Computed values

Compound & Space group & Case & Theory & Volume per atom [A^3/atom] \\
\hline
NiSn2O5 & #63 & - & PBE+U & 13.4 \\
L12 PdNi3 & - & - & DFT (PBE) & 12.1 \\
Eu2MnGe2O7 & P-421m & - & PBE+U & 15.8 \\
ordered Cs0.5Rb0.5Cl & #164 & +3% biaxial strain in the (0001) plane & DFT-LDA & 36.2 \\